Crystal & Space group & System & Theory & Result \\
\hline
Co6ZrSiGe5 & P6mm & +3% biaxial strain in the (0001) plane & DFT-PBEsol & strain energy 23.59 meV atom⁻¹; average of the two in-plane principal stresses (tension taken as positive) 9.513 GPa \\
HfS$_{4}$Ti & I$\bar{4}$m2 & under biaxial strain of +1.5% in the (100) plane, other dimensions fixed & DFT (r2SCAN) & strain energy 3.888 meV atom⁻¹; average of the two in-plane principal stresses (tension taken as positive) 2.037 GPa \\
O$_{6}$Si$_{2}$Zr & C222 & under biaxial strain of +4.5% in the (001) plane, other dimensions fixed & rigid-ion Morse (force field) & strain energy 47.91 meV atom⁻¹; average of the two in-plane principal stresses (tension taken as positive) 9.007 GPa \\
MgO$_{3}$Sn$_{2}$ & P4/nmm & under biaxial strain of -1.5% in the (001) plane & rev-vdW-DF2 & strain energy 5.366 meV atom⁻¹; average of the two in-plane principal stresses (tension taken as positive) -3.129 GPa \\
cubic Laves phase Au$_{2}$Pb & - & under biaxial strain of +1.2% in the (110) plane & EAM (force field) & strain energy 2.115 meV atom⁻¹; average of the two in-plane principal stresses (tension taken as positive) 1.326 GPa \\
Pd7Se2 & P21/c & -3.6% biaxial strain in the (010) plane & PET-OMat-S (machine-learned potential) & strain energy 16.37 meV atom⁻¹; average of the two in-plane principal stresses (tension taken as positive) -4.553 GPa \\
Ga2TeSe & P3m1 & -0.8% biaxial strain in the (0001) plane & PET-OMat-S+D3(BJ) (machine-learned potential) & strain energy 1.034 meV atom⁻¹; average of the two in-plane principal stresses (tension taken as positive) -0.780 GPa \\
MgO$_{6}$Sn$_{2}$Zn & R3 & under biaxial strain of +0.75% in the (0001) plane & MACE-MPA-0 (machine-learned potential) & strain energy 1.346 meV atom⁻¹; average of the two in-plane principal stresses (tension taken as positive) 2.420 GPa \\
FeNi$_{6}$Pt & P4/mmm & uniaxially strained by -0.75% along [001] & SevenNet-0 (machine-learned potential) & strain energy 0.144 meV atom⁻¹; applied uniaxial stress (σ > 0 for tension) -0.520 GPa \\
Co$_{3}$Fe$_{2}$Ni$_{3}$ & P$\bar{4}$m2 & under biaxial strain of +1% in the (001) plane & PET-OMat-S (machine-learned potential) & strain energy 1.235 meV atom⁻¹; average of the two in-plane principal stresses (tension taken as positive) 1.779 GPa \\
FeLiS$_{2}$ & P$\bar{3}$m1 & +3.6% [0001]/[1$\bar{1}$00] shear strain & MACE-MPA-0 (machine-learned potential) & strain energy 1.862 meV atom⁻¹; τ$_{shear}$ 1.115 GPa \\
HfO$_{8}$Si$_{2}$Zr & I$\bar{4}$m2 & uniaxially strained by +3% along [001] & DFT-PBE & strain energy 9.877 meV atom⁻¹; applied uniaxial stress (σ > 0 for tension) 9.381 GPa \\